Simulation summary

Pb2ZrSnO6 [R3, No. 146] | r²SCAN | bulk modulus 120 GPa
Na2BSO4F3 [P-1, No. 2], N_{O} (site 2 of 4), 6.25% N doping | r²SCAN+D3(BJ) | net spin moment of the cell 1 μB | largest spin moment on one atom 0.522 μB
MgO (magnesia) [P6_3mc, No. 186], (11-20) slab, 4.9 Å slab | HSE | surface energy 1.44 J/m2; vs experimental value: MgO (Fm-3m): mean surface energy = 1 J/m² (298 K, in vacuum or inert gas)
Hf2Mo4CN5 [C2], neutral Mo-on-Hf antisite, 36-atom cell | r²SCAN | density of states within about 0.4 eV of the Fermi level 0.345 states/eV per atom
V5Sn [Cmmm, No. 65] | AM05 (remark: doubtful: it includes the strain energy of another functional's geometry) | energy of formation -0.03 eV/atom
Sr2UNiO6 [Fm-3m] | HSE | energy of formation -2.86 eV/atom
(100) TaMo2Si6 surface [C2/m, No. 12], 11.8 Å slab | r²SCAN | surface energy 2.44 J/m2
(110) rock-salt americium phosphide surface, 11.9 Å slab | GGA-PBEsol | mean distance to the nearest neighbour 2.759 Å | distance between the film's outermost nuclei 9.840 Å | shortest distance between two atoms 2.722 Å
(10-10) Y2Fe3Al surface [P6_3/mmc, No. 194], 13.4 Å slab | LDA | density of states within about 0.2 eV of the Fermi level 1.190 states/eV per atom | spin polarisation near the Fermi level -37.31 % | largest spin moment on one atom 2.335 μB
Mo4AsP7 [P1] | GGA-PBEsol | energy of formation -0.59 eV/atom
VMnGa [I4mm, No. 107] | HISS | density of states within about 0.4 eV of the Fermi level 0.518 states/eV per atom
LaScSn6 [P4/mmm, No. 123] | GGA-PBEsol | density of states within about 0.4 eV of the Fermi level 0.556 states/eV per atom